{"formula": "amorphous Al2O3 with 7.2 F per nm²", "case": "C atom (in C2H6Al; bonded to 3 H and Al; one of 2 alike) of reacted AlMe3 (split into C2H6Al (on F) and CH3 (on Al)), coverage 0.90 per nm²", "xc": "PBEsol ΔSCF on r²SCAN+rVV10 geometries", "remark": "not checked against measurements; one small patch, and a learned potential made the glass; the surface is metastable, as it has a lower form; other products may be lower", "C 1s core-level shift with respect to C bound to 3 H and Al in gaseous TMA [eV]": 0.23}
{"formula": "aqueous conversion of [Ti(OH)(H2O)5]³⁺ (octahedral, singlet) to [Ti(OH)(H2O)6]³⁺ (pentagonal bipyramidal, singlet)", "case": "stoichiometry completed with H₂O(l)", "xc": "LC-ωPBE-D3(BJ)/SMD//B3LYP-D4 with no outer waters", "remark": "not checked against measurements", "standard Gibbs free energy change at 25 °C [kJ/mol]": 20.9}
{"formula": "InGaZnO4 in the amorphous phase", "case": "O atom (neighbours Ga at 1.91 Å (which has 4 O), Ga at 2.01 Å (4 O), Zn at 2.07 Å (5 O), In at 2.16 Å (5 O); 2.56 Å from the defect) at an O vacancy holding one H (charge +1; as H on metal; the missing O was bonded to 3 In and 1 Ga; nearest metals Ga at 1.9 Å, In at 2.2 Å, In at 2.4 Å, In at 2.6 Å and Ga at 3.6 Å)", "xc": "HSE06 on r²SCAN geometries", "remark": "such values missed their lab check; a learned potential made the glass", "¹⁷O quadrupole coupling C_Q (eQV_zz/h) [MHz]": -1.98, "electric field gradient asymmetry parameter": 0.76}
{"formula": "P63mc 4H-SiC with 6.25% Ga occupancy of the C sublattice (3.0×10²¹ cm⁻³)", "case": "periodically repeated neutral dopants, h site coordinated by 4 Si, r2SCAN lattice constants of the pristine host, site symmetry 3m, no SOC", "xc": "r²SCAN", "remark": "not checked against measurements; another form is close in energy, and other methods may prefer it; the valence band edge is ill-defined", "theoretical mean energy of the second-lowest minority-spin impurity band in the gap (above the valence band edge) [eV]": 0.96, "theoretical bottom of the second-lowest minority-spin impurity band in the gap (above the valence band edge) [eV]": 0.49, "theoretical top of the second-lowest minority-spin impurity band in the gap (above the valence band edge) [eV]": 2.47, "filling of the second-lowest minority-spin impurity band in the gap [%]": 88, "share on Ga of the second-lowest minority-spin impurity band in the gap [%]": 33, "projection of the second-lowest minority-spin in-gap impurity band onto the atoms adjacent to Ga [%]": 27}
{"formula": "W(CO)5(NH3)(g) dissociating to W(CO)5(g) and NH3(g)", "xc": "PBE0-D3(BJ)//ωB97X-D3(BJ)", "remark": "not checked against measurements", "bond dissociation energy at 0 K [eV]": 1.43}
{"formula": "free-standing (111) slab of polar orthorhombic (Pca21) Hf0.5Zr0.5O2 with 5 cation layers", "case": "c as the polar axis, Hf layers alternating with Zr layers, 45 Å² surface cell with 2 H2O added to each side and 1 H⁺ removed from the positive side and placed on the negative side", "xc": "one-shot HSE06 on r²SCAN+rVV10 orbitals and geometries", "remark": "this method missed its lab check; sensitive to the arrangement of H; the k-mesh can miss a band edge", "bulk-referenced IP on the positive side of the polarization [eV]": 6.95, "IE from the bulk valence band edge (P⁻ face) [eV]": 7.01}
{"formula": "O-MoOF3*-bearing amorphous SiO2 surface with 4.1 OH per nm², made by O-H* + MoOF4 → O-MoOF3* + HF", "case": "reaction MoOF3* + H2 → MoHOF2* + HF, 1.45 nm² supercell, gas pressure 10 Pa", "xc": "transition-state theory on rev-vdW-DF2//r²SCAN+rVV10", "remark": "not checked against measurements; one patch of a glass that a learned potential made; the slab has a lower form", "Arrhenius parameter Ea for the rate constant from the adsorbed state at 250 °C [eV]": 1.72, "base-10 logarithm of the unimolecular rate constant from the adsorbed state in s⁻¹ at 250 °C": -6.9, "log10(k_rev/s⁻¹) at 250 °C": 10.1, "base-10 logarithm of the reactive sticking coefficient, 250 °C": -19.0}
{"formula": "gas-phase reaction BeEt2 → BeHEt + C2H4", "xc": "transition-state theory on ωB97M(2)//PBE0-D3(BJ)", "remark": "not checked against measurements", "log10 of the high-pressure-limit unimolecular rate constant k∞ in s⁻¹ at 200 °C": -3.3, "log10 of the high-pressure-limit unimolecular rate constant k∞ in s⁻¹ at 300 °C": -0.5, "log10 of the high-pressure-limit unimolecular rate constant k∞ in s⁻¹ at 400 °C": 1.5}
{"formula": "initially clean Pd(111) after adsorption of 5.1 H atoms per nm²", "case": "removal of one surface atom as Pd(g), surface unit cell of 0.79 nm²", "xc": "RPBE//r²SCAN+rVV10", "remark": "not checked against measurements; an upper bound; its electronic state is in doubt; r2SCAN+rVV10's magnetism here may be an artefact", "removal energy at the easiest site found, with any ligands taken from the surface [eV]": 3.91}
{"formula": "amorphous multicomponent oxide with In, Ga and Zn cations in a mole ratio of 5:1:3", "case": "O atom (bonded to 1 In and 2 Ga at 1.86 to 2.09 Å), sample 4, generated by quenching, no defect introduced", "xc": "r²SCAN", "remark": "such values missed their lab check; a learned potential made the glass", "¹⁷O quadrupole coupling C_Q (eQV_zz/h) [MHz]": 6.49, "electric field gradient asymmetry parameter": 0.35}
{"formula": "bare (110) face of tungsten", "case": "reaction [C2H3O2]* + HfCl4 → Cl* + [C2H3O2]HfCl3* at a full inhibitor layer of acetic acid (bound by AcOH → C2H3O2* + ½ H2; 7.4 per nm²), less one molecule per cell,, 1.48 nm² supercell, gas pressure 10 Pa", "xc": "transition-state theory on rev-vdW-DF2//r²SCAN+rVV10", "remark": "not checked against measurements; the product can fall back, so it assumes a further step that takes 1 s; with estimated vibrations", "log10 of the site-normalized net reaction rate in s⁻¹ at 150 °C, with competing channels neglected": -24.1, "log10 of the site-normalized net reaction rate in s⁻¹ at 250 °C, with competing channels neglected": -22.2, "log10 of the site-normalized net reaction rate in s⁻¹ at 350 °C, with competing channels neglected": -20.8}
{"formula": "the aqueous cleavage of the B-N bond of B(NH2)(OH)-NHB(NH2)2 (a cluster model of boron nitride) by acid hydrolysis with H3O⁺", "case": "3 further explicit waters, etchant at 1 mol/L, associative path", "xc": "r²SCAN-D4/SMD//B3LYP-D4", "remark": "this method missed its lab check", "Gibbs free energy of the third intermediate (adduct) relative to the separated reactants at 25 °C [kJ/mol]": -49.6, "G(TS4) − G(separated reactants) for B-N cleavage at 25 °C [kJ/mol]": -15.7, "ΔG of the product complex vs. separated reactants (25 °C) [kJ/mol]": -39.0}